Simulation summary

Ga2O3 (amorphous), Ga atom (neighbours O at 1.81, 1.86, 1.93 and 1.98 Å; nearest metal Ga at 2.94 Å; 4.92 Å from the defect) at an O vacancy (charge +1; the missing O was bonded to 3 Ga; nearest metals Ga at 1.8 Å, Ga at 1.8 Å, Ga at 1.9 Å, Ga at 3.4 Å and Ga at 3.5 Å) by LAK on r²SCAN geometries (remark: not checked against measurements; a learned potential made the glass; the isotropic part lacks core polarization; this form is never the stable one in HSE06) -> ⁶⁹Ga isotropic hyperfine coupling constant 35.6 MHz, smallest-magnitude ⁶⁹Ga A-tensor principal value 33.3 MHz, ⁶⁹Ga hyperfine principal value (intermediate in magnitude) 33.5 MHz, principal ⁶⁹Ga hyperfine coupling constant of largest magnitude 40.1 MHz
amorphous InGaZnO4 quenched at 270 K/ps, Ga atom (neighbours O at 1.83, 1.85, 1.85 and 1.86 Å; nearest metal Zn at 3.13 Å; 3.06 Å from the defect) at interstitial H (charge 0; as H on metal; nearest metals Zn at 1.7 Å, In at 2.1 Å, Ga at 2.7 Å, Zn at 2.8 Å and Ga at 3.0 Å) by LAK on r²SCAN geometries (remark: a learned potential made the glass; the structure isn't a minimum in HSE06; the isotropic part lacks core polarization; this form is never the stable one in HSE06) -> ⁶⁹Ga isotropic hyperfine coupling constant -32.5 MHz, smallest-magnitude ⁶⁹Ga A-tensor principal value -31.3 MHz, ⁶⁹Ga hyperfine principal value (intermediate in magnitude) -32.7 MHz, principal ⁶⁹Ga hyperfine coupling constant of largest magnitude -33.4 MHz
a-GaZnO (Ga:Zn = 5:1), Ga atom (neighbours O at 1.86, 1.92, 1.92, 1.94 and 2.02 Å; nearest metal Ga at 2.82 Å; 4.04 Å from the defect) at interstitial H (charge 0; as H on metal; nearest metals Ga at 2.0 Å, Ga at 2.4 Å, Ga at 2.9 Å, Ga at 3.0 Å and Ga at 3.0 Å) by LAK on r²SCAN geometries (remark: a learned potential made the glass; the isotropic part lacks core polarization; this form is never the stable one in HSE06) -> ⁶⁹Ga isotropic hyperfine coupling constant 20.6 MHz, smallest-magnitude ⁶⁹Ga A-tensor principal value 18.2 MHz, ⁶⁹Ga hyperfine principal value (intermediate in magnitude) 18.6 MHz, principal ⁶⁹Ga hyperfine coupling constant of largest magnitude 25.1 MHz